First-principles data

YLu2Cu3 [#123], with the lattice vectors of YLu2Au3 / DFT-r2SCAN / mean distance to the nearest neighbour 3.035 Å / mean distance from the Cu site to its 14 nearest neighbours 3.263 Å
PtTeO [#129], with the lattice vectors of NiTeO / DFT-PBEsol / mean distance to the nearest neighbour 2.171 Å / mean distance from the Pt site to its 4 nearest neighbours 2.038 Å
InAl5P6 [#21], biaxially strained by -2.25% in the (001) plane, cell otherwise fixed / DFT-r2SCAN / mean distance to the nearest neighbour 2.348 Å / shortest distance from P to its first shell of neighbours 2.330 Å / longest distance from P to its first shell of neighbours 2.490 Å
Fe2Ni [#71], biaxially strained by +2% in the (010) plane, cell otherwise fixed / DFT-PBEsol / mean distance to the nearest neighbour 2.496 Å / shortest distance from Ni to its first shell of neighbours 2.496 Å / longest distance from Ni to its first shell of neighbours 2.665 Å
RuCo3 [P4/mmm], on the lattice of FeCo3 / DFT-PBEsol / mean distance to the nearest neighbour 2.398 Å / mean distance from the Ru site to its 8 nearest neighbours 2.489 Å
LiMgCu12Al2 [Imm2], +1.6% biaxial strain in the (010) plane, other dimensions held / DFT-r2SCAN / mean distance to the nearest neighbour 2.567 Å / shortest distance from Li to its first shell of neighbours 2.585 Å / longest distance from Li to its first shell of neighbours 2.624 Å
RhCo4Ga5 [#123], under uniaxial strain of +1% in the [001] direction, other dimensions fixed / DFT-PBEsol / mean distance to the nearest neighbour 2.484 Å / shortest distance from Ga to its first shell of neighbours 2.468 Å / longest distance from Ga to its first shell of neighbours 3.159 Å
PrRhNiGeSb [#129], with the lattice vectors of PrRhNiSnSb / DFT-PBEsol / mean distance to the nearest neighbour 2.673 Å / mean distance from the Ge site to its 4 nearest neighbours 2.444 Å
Pb5Ge6C [#6], with the lattice vectors of Sn5Ge6C / DFT-r2SCAN / mean distance to the nearest neighbour 2.514 Å / mean distance from the Pb site to its first shell of neighbours 2.977 Å
C6H14N2 [#14], biaxially strained by +2.25% in the (001) plane, cell otherwise fixed / HSE06+D3 / mean distance to the nearest neighbour 1.128 Å / shortest distance from C to its first shell of neighbours 1.091 Å / longest distance from C to its first shell of neighbours 1.106 Å
HfW4Si3C8 [#156], biaxially strained by +3% in the (0001) plane, cell otherwise fixed / DFT-r2SCAN / mean distance to the nearest neighbour 1.996 Å / shortest distance from C to its first shell of neighbours 1.949 Å / longest distance from C to its first shell of neighbours 2.250 Å
HfPd2NiGe2 [#115], with the lattice vectors of TiPd2NiGe2 / DFT-r2SCAN / mean distance to the nearest neighbour 2.524 Å / mean distance from the Hf site to its 12 nearest neighbours 2.706 Å
Ir2Cu5 [#166], with the lattice vectors of Co2Cu5 / DFT-PBEsol / mean distance to the nearest neighbour 2.449 Å / mean distance from the Ir site to its 12 nearest neighbours 2.560 Å
Cs2CdSi [Cmcm], on the lattice of Cs2ZnSi / DFT-PBEsol / mean distance to the nearest neighbour 3.078 Å / mean distance from the Cd site to its 2 nearest neighbours 2.508 Å
AgTlCoCl4 [I-4], spins 120° spiral / DFT-PBEsol / mean distance to the nearest neighbour 2.395 Å
InGa5P2Sb4 [#156], with the lattice vectors of InGa5P2As4 / DFT-r2SCAN / mean distance to the nearest neighbour 2.414 Å / mean distance from the Sb site to its 4 nearest neighbours 2.521 Å